First-principles data

compound  symmetry  functional  energy of mixing from HfZrSeO5 and TiZrSeO5 in the Pm structure [meV/atom]
HfO₁₀Se₂TiZr₂  Cm, monoclinic  RPA@r2SCAN  1.582